wurtzite aluminium nitride, substitutional Mo impurity at the Al site (MoAl), charge +1, spin 1, about C3v symmetry, nucleus: N with 3 Al at 1.91 Å and 1 Mo at 2.06 Å, 2.06 Å from the atom with the most spin
functional: DD-PBE0 on HSE06 geometries
isotropic ¹⁴N hfcc: -2.17 MHz
axial part b of the ¹⁴N hyperfine interaction (A∥ = a_iso + 2b): -1.18 MHz
¹⁴N quadrupole coupling constant e²qQ/h: 0.79 MHz
integrated spin magnetization in the atom's Voronoi volume: 0.082 electrons